| formula | system | functional | Wiberg bond index of the Si–N bond to the leaving group | IAO net charge q(Si) of the central atom [e] | IAO atomic charge on the departing N atom [e] | Wiberg bond index (WBI) for the new Si-O bond |
|---|---|---|---|---|---|---|
| intermediate 1 in the scission of the Si-N bond of SiCN (cluster model Si(NH2)3-N(CH3)SiH3) by the OH⁻ anion in an aqueous medium | 3 further explicit waters, etchant at 1 mol/L, associative path; at this point: adduct | ωB97M-V/SMD//B3LYP-D4 | 0.69 | 1.68 | -1.00 | 0.44 |